Calculations on GaAl₄As₂Bi₃ (#119) with DFT-PBEsol yield an average volume per atom of 28.1 Å3/atom.